We ran r²SCAN on HSE06 geometries on interstitial H adjacent to Mg on the Al site (H_{i}–Mg_{Al}) in w-AlN (charge +1, spin 1/2, about Cs symmetry, nucleus: N with 3 Al at 1.85 to 1.88 Å and 1 Mg at 1.98 Å, 3.29 Å from the atom with the most spin, mean of 2 alike) (remark: in a test radical the isotropic part was over 25% off the all-electron value) and found that its isotropic hyperfine parameter A_iso of ¹⁴N is 3.87 MHz and its dipolar hyperfine coupling T of ¹⁴N (A∥ = A_iso + 2T) is 3.65 MHz.

When C on the N site adjacent to C on the B site (C_{N}–C_{B}) in h-BN (at the measured lattice, charge -1, spin 1/2, about C2v symmetry, nucleus: N with 1 C at 1.42 Å and 2 B at 1.44 to 1.46 Å, 1.42 Å from the atom with the most spin, mean of 2 alike) is calculated with HSE06, the isotropic hyperfine parameter A_iso of ¹⁴N is -6.78 MHz, the dipolar hyperfine coupling T of ¹⁴N (A∥ = A_iso + 2T) is 0.08 MHz, the quadrupolar coupling constant C_Q for nitrogen-14 is 1.79 MHz, the asymmetry parameter of the electric-field-gradient (EFG) tensor is 0.18, the atomic spin population (Voronoi partitioning) is 0.009 electrons and the integrated s spin density inside the atomic PAW sphere is -0.003 electrons.